Calculations on an O atom (neighbours Ga at 1.79 Å (which has 4 O), Zn at 1.90 Å (4 O), Zn at 1.92 Å (4 O)) in reduced-density amorphous InGaZnO4 (ρ = 4.75 g cm⁻³) (melt-quench model no. 4, without defects, 1 eV smearing, energy calibration from the experimental ZnO peak position) with r²SCAN with half a core hole (remark: such values missed their lab check; a learned potential made the glass) yield an onset energy of the oxygen K-edge NEXAFS spectrum at the 0.25 Mb level of 532.08 eV, an O K-edge absorption centroid position in the 528–548 eV window of 539.26 eV, a X-ray absorption peak energy Ep (O K edge, 1st of 3 peaks) of 537.4 eV, an energy position of oxygen K-edge XANES peak 2 of 3 of 541.2 eV and an O K-edge absorption peak energy (3rd of 3 peaks) of 546.1 eV.

With r2SCAN, we obtain for interstitial Ni at the Si core of the basal 90° Shockley partial in SiC (P63mc) (4H polytype, Burgers vector 1/3⟨1-100⟩, line along ⟨11-20⟩, glide plane (0001), core structure: glide set, with the double-period reconstruction, one defect per 12.3 Å of line) (remark: this method missed its lab check in Si) a binding energy to the dislocation in charge state 0 (positive = attractive) of 1.47 eV and a binding energy to the dislocation in charge state +1 (positive = attractive) of 2.18 eV.

With binary-encounter-Bethe (BEB) theory on Hartree-Fock orbitals with an ωB97M-V threshold, we obtain for gaseous Hf(OMe) (name: methoxohafnium) (remark: not checked against measurements; its ionization threshold is unsure; Hartree-Fock's electronic state may differ from DFT's) an ionization rate constant Kiz for Maxwellian electrons at Te = 2 eV of 2.5e-15 m³/s, an ionization rate constant Kiz for Maxwellian electrons at Te = 3 eV of 1e-14 m³/s, an ionization rate constant Kiz for Maxwellian electrons at Te = 5 eV of 3.5e-14 m³/s and an ionization rate constant Kiz for Maxwellian electrons at Te = 10 eV of 1.1e-13 m³/s.

With RPBE//rev-vdW-DF2, we obtain for a cyclo[C(CH3)(Si)CHCHCHCH] adsorbate on PtSi(011) with Si termination (axes b < a < c) (remark: the same calculation in rev-vdW-DF2 missed its lab check) a reaction energy to form it from the gases CH4, SiH4 and H2 of 7.03 eV.

With HISS, we obtain for an O vacancy holding one H in amorphous In-Ga-Zn oxide (In:Ga:Zn = 3:2:1) (mean over sites) (remark: a learned potential made the glass; not checked against measurements; leaves out sites that trap nothing, so probably too deep for the whole film; some of its traps are shallow in r2SCAN, and may ionise in a larger cell) a (-1/+1) thermodynamic transition level below the conduction band edge of -0.46 eV and an energy of the conduction band minimum relative to the (+1/-1) transition level, after any downhill hop at each charge of -0.50 eV.

Calculations on the MoHF5* + H* → MoF5* + H2* step on the (110) surface of Mo with harmonic transition-state theory on rev-vdW-DF2 (remark: this method missed its lab check on barriers; only an estimate, as no saddle converged) yield a log10 of the forward rate coefficient in s⁻¹ per surface site at 200 °C, for unit coverages of the reactants of 2.7, a log10 of the forward rate coefficient in s⁻¹ per surface site at 300 °C, for unit coverages of the reactants of 4.9, a log10 of the forward rate coefficient in s⁻¹ per surface site at 400 °C, for unit coverages of the reactants of 6.4 and a base-10 logarithm of the per-site reverse rate constant in s⁻¹ at 300 °C and unit coverages of 5.4.

Calculations on t-phase HfO2 (P42/nmc) with 3.12% Mg (cation-site basis) and 1.56% compensating O vacancies (O-site basis) (epitaxial constraint: polar phase (111), biaxial strain -1%, orientation of lowest energy for this phase, 1 SQS, Hf31MgO63) with r2SCAN (remark: the same calculation in r2SCAN+rVV10 missed its lab check; the tetragonal cell is distorted, and is tetragonal only on average) yield a mean static relative permittivity at constant strain of 34.6, a static κ normal to the film at fixed strain, fourfold axis about 55° off the film normal of 30.1, a smallest principal component of the clamped static dielectric tensor of 19.9, a median principal value of the static relative permittivity tensor, constant strain of 34.9 and a largest principal static relative permittivity ε^S of 49.0.

Calculations on a complex of substitutional Ga and an interstitial C atom (Ga_Si–C_i) in diamond cubic Si (#227) (overall spin moment 1 μB when the defect charge is 0, 0 μB when it is -1, metastable arrangement when it is 0) with r2SCAN (remark: such values missed their lab check) yield a photoluminescence linewidth at 0 K for recombination of a conduction-band electron with the defect in charge state 0 of 0.11 eV and an emission FWHM at 0 K for hole capture in charge state -1 of 0.11 eV.

Calculations on the process TiH4(g) + e⁻ → TiH3(g) + H⁺(g) + 2e⁻ with CCSD(T)//ωB97X-D3(BJ) (remark: not checked against measurements) yield a thermodynamic threshold energy at 0 K of 15.98 eV.

With r²SCAN+rVV10, we obtain for a surface O atom (bonded to 3 Zr, and to Hf of the adsorbate; 0.4 Å below the adsorbate-free surface's top heavy atom) beside intact adsorbed HfCl4 on clean m-ZrO2(-111) (0.75 nm⁻² coverage) (remark: partly dissociated, with a bond stretched by over 18%) a min. O-Zr bond distance of 2.12 angstrom, a max. O-Zr bond distance of 2.57 angstrom and an O–Hf bond length to the adsorbate of 2.10 angstrom.

Calculations on the reaction N-H* + MoO2(acac)2 → N-MoO2(acac)* + Hacac (MoO2(acac)2 = bis(acetylacetonato)dioxomolybdenum) on a-Si3N4 with 4.3 NH2/nm² and 4.3 NH/nm² (slab cell with a surface area of 2.33 nm²) with rev-vdW-DF2//r²SCAN+rVV10 (remark: r2SCAN+rVV10 missed its lab check on barriers; a lower path may exist; its edge-sharing tetrahedra may be unusually reactive; one patch of a glass that a learned potential made; the slab has a lower form) yield an activation energy Ea referenced to the adsorbed state of 0.68 eV and an ETS relative to the separated reactants of -0.33 eV.

Calculations on the reaction O-H* + HfCl4 → O-HfCl3* + HCl at a full inhibitor layer of butylphosphonic acid (bound by BuPO3H2 + OH* → PC4H10O3* + H2O; 5.4 per nm²), less one molecule per cell, on a-Al2O3 slab with 7.2 surface OH per nm² (slab cell with a surface area of 1.11 nm²) with optB88-vdW//r²SCAN+rVV10 (remark: not checked against measurements; one patch of a glass that a learned potential made; the reference layer relaxed to a lower form; the slab has a lower form) yield an overall reaction energy, separated reactants to separated products of 0.26 eV.